First-principles data

At the r²SCAN+rVV10 with HSE06 band edges level, an α-CdP₂(100)/rhombohedral BaSnF₆(101̄0) stack shows a VBO (CdP₂ relative to BaSnF₆) of 6.36 eV and a CBO (CdP₂ relative to BaSnF₆) of 0.724 eV.

At the r²SCAN+rVV10 with HSE06 band edges level, an InSe(0001) (P6₃/mmc)/cubic Si(111) stack shows a VBO (InSe relative to Si) of 0.876 eV and a CBO (InSe relative to Si) of 0.882 eV.

According to r²SCAN+rVV10 with HSE06 band edges, P63/mmc WSe2(0001) on R-3 La4Ti3O12(0001) has a VBO (WSe₂ relative to La₄Ti₃O₁₂) of 1.38 eV and a CBO (WSe₂ relative to La₄Ti₃O₁₂) of -1.70 eV.

According to r²SCAN+rVV10 with HSE06 band edges, a trigonal CaZn₂P₂(0001)/cubic AlAs(111)A stack has a VBO (CaZn₂P₂ relative to AlAs) of -0.218 eV and a CBO (CaZn₂P₂ relative to AlAs) of -0.702 eV.

According to r²SCAN+rVV10 with HSE06 band edges, a rock-salt LiI(100)/orthorhombic CsS(011) stack has a VBO (LiI relative to CsS) of -2.63 eV and a CBO (LiI relative to CsS) of -0.367 eV.

At the r²SCAN+rVV10 with HSE06 band edges level, an olivine-type Ca₂GeO₄(100)/TiO₂(101) (P4₂/mnm) stack shows a VBO (Ca₂GeO₄ relative to TiO₂) of -0.759 eV and a CBO (Ca₂GeO₄ relative to TiO₂) of 1.32 eV.

At the r²SCAN+rVV10 with HSE06 band edges level, R3m InSe(0001) on P42/nmc HfO2(101) shows a VBO (InSe relative to HfO₂) of 2.43 eV and a CBO (InSe relative to HfO₂) of -2.75 eV.

According to r²SCAN+rVV10 with HSE06 band edges, a tetragonal GeO₂(100)/cubic BaO(100) stack, coincidence cell 2 has a VBO (GeO₂ relative to BaO) of -3.77 eV and a CBO (GeO₂ relative to BaO) of -3.24 eV.

At the r²SCAN+rVV10 with HSE06 band edges level, a GaSe(0001) (P6₃/mmc)/cubic Cs₂PtCl₆(111) stack shows a VBO (GaSe relative to Cs₂PtCl₆) of 2.13 eV and a CBO (GaSe relative to Cs₂PtCl₆) of 0.773 eV.

According to r²SCAN+rVV10 with HSE06 band edges, a c-BN(110)/rhombohedral CaGa₂As₂(101̄4) stack has a VBO (BN relative to CaGa₂As₂) of -4.36 eV and a CBO (BN relative to CaGa₂As₂) of 1.03 eV.

According to r²SCAN+rVV10 with HSE06 band edges, a trigonal Si₃N₄(101̄0)/monoclinic Ba₃P₁₄(010) stack, coincidence cell 2 has a VBO (Si₃N₄ relative to Ba₃P₁₄) of -0.520 eV and a CBO (Si₃N₄ relative to Ba₃P₁₄) of 3.19 eV.

According to r²SCAN+rVV10 with HSE06 band edges, a rhombohedral ZnPtF₆(123̄2)/hexagonal BN(0001) stack has a VBO (ZnPtF₆ relative to BN) of -2.84 eV and a CBO (ZnPtF₆ relative to BN) of -4.09 eV.

According to r²SCAN+rVV10 with HSE06 band edges, Pnnm FeP2(101) on F-43m GaP(100) has a VBO (FeP₂ relative to GaP) of 0.293 eV and a CBO (FeP₂ relative to GaP) of -0.305 eV.

At the r²SCAN+rVV10 with HSE06 band edges level, Pca21 ZrO2(100) on Pnma GeS(001) shows a VBO (ZrO₂ relative to GeS) of -2.94 eV and a CBO (ZrO₂ relative to GeS) of 0.868 eV.

At the r²SCAN+rVV10 with HSE06 band edges level, Pmc21 AlInN2(010) [wurtzite (10-10)] on C2/c SnNb2O6(100) shows a VBO (AlInN₂ relative to SnNb₂O₆) of -0.538 eV and a CBO (AlInN₂ relative to SnNb₂O₆) of -0.504 eV.

At the r²SCAN+rVV10 with HSE06 band edges level, Ama2 Sr2SnS4(010) on F-43m GaAs(110) shows a VBO (Sr₂SnS₄ relative to GaAs) of -1.53 eV and a CBO (Sr₂SnS₄ relative to GaAs) of 0.749 eV.